Computed values

Compound & Symmetry & Theory & Remark & Enthalpy of formation [eV per atom] \\
\hline
Pb$_{2}$ZrRuO$_{6}$ (lead zirconium ruthenium oxide) & I4/m & optB88-vdW & doubtful: it includes the strain energy of another functional's geometry & -2.0 \\